Computed values

[r2SCAN] Ca2NdTaO6 (calcium neodymium tantalum oxide) (Pc), (10-1) slab: surface energy per unit area = 1.3 J m⁻²
[r2SCAN] Ca3SnH2 (calcium tin hydride) (Cmcm), (221) slab: surface energy per unit area = 0.7 J m⁻²
[r2SCAN] (110)-oriented Ca3Al2Ge3O12 garnet surface: surface energy per unit area = 1.6 J m⁻²
[r2SCAN] Ta3N (P6322), (10-11) surface: surface energy per unit area = 2.7 J m⁻²
[r2SCAN] NiPtF6 (R-3), (01-15) surface: surface energy per unit area = 0.8 J m⁻²
[r2SCAN+U] (101)-oriented rutile manganous fluoride surface (P42/mnm): surface energy per unit area = 0.6 J m⁻²
[r2SCAN+rVV10] Cs2AgBiBr6 (caesium silver bismuth bromide) (Fm-3m), (221) slab: surface energy per unit area = 0.3 J m⁻²
[r2SCAN] TaNb2Mo2 (Cmcm), (001) surface: surface energy per unit area = 2.7 J m⁻²
[r2SCAN] (130)-oriented intermetallic SrAg4Cd surface (Cmmm): surface energy per unit area = 0.8 J m⁻²
[r2SCAN] AgZn2GaS4 (I-42m), (001) surface: surface energy per unit area = 0.6 J m⁻²
[r2SCAN+rVV10] (130)-oriented intermetallic K2PdBi2 surface (Cmcm) (remark: may be polar): surface energy per unit area = 0.4 J m⁻²
[r2SCAN] ScInTe3 (scandium indium telluride) (R3m), (10-17) slab: surface energy per unit area = 0.4 J m⁻²